Simulation summary

We ran HSE06 ΔSCF on r2SCAN+rVV10 geometries on an N atom (in C5H9N2, which has no bond to the surface; bonded to 3 C; one of 2 alike) of reacted 1,3-dimethylimidazol-2-ylidene (turned into C5H9N2 (with H from the slab, with no bond to the surface)) on α-cristobalite SiO2 (101) with silanol number α_OH = 4.9 nm⁻² (single silanols) (coverage 0.61 per nm²) (remark: its lab check passed, but had no case like this; other products may be lower) and found that its N 1s XPS peak position on a binding-energy scale zeroed at the adsorbate-free surface's vacuum level and calibrated with one measured line is 407.79 eV.
When the C_Se/V_Se complex (vacancy on the opposite side of the layer) in free-standing monolayer 2H-WSe2 is calculated with r2SCAN+rVV10 with spin–orbit coupling (remark: such values missed their lab check), the (0/-1) level relative to the valence band maximum is 1.22 eV, the (0/-1) level's depth below the conduction band minimum is 0.19 eV and the ε(0/-1) vs. vacuum is -3.87 eV.
We ran transition-state theory on ωB97M-V//r2SCAN+rVV10 on the reaction N-H* + Hf(OtBu)4 → N-Hf(OtBu)3* + tBuOH (Hf(OtBu)4 = tetrakis(tert-butoxo)hafnium) on amorphous Si3N4 surface with 4.3 NH2 nm⁻² and 4.3 NH nm⁻² (2.33 nm² cell, gas at 10 Pa) (remark: not checked against measurements; its edge-sharing tetrahedra may be unusually reactive; one patch of a glass that a learned potential made; the slab has a lower form) and found that its Arrhenius activation energy for desorption of the gaseous product at 250 °C is 0.68 eV and its log10[k_des(product) (s⁻¹)] at 250 °C is 11.9.
We ran r²SCAN on a vacancy of Y in cubic Y2O3 [Ia-3] (in its lowest form at each charge) (remark: the supercell may bias an open shell's anisotropy; not checked against measurements) and found that its lowest (most negative or least positive) strain derivative of the formation energy among defect orientations, (001) biaxial tension, q = 0 is -85 meV/%, its maximum dE_f/dε over defect orientations for biaxial tensile strain in the (001) plane, charge state 0 is 16 meV/%, its dE_f/dε for uniaxial stress ∥ [110] (ε > 0 in tension, q = 0, min. over orientations) is -74 meV/% and its dE_f/dε for uniaxial stress ∥ [110] (ε > 0 in tension, q = 0, max. over orientations) is 87 meV/%.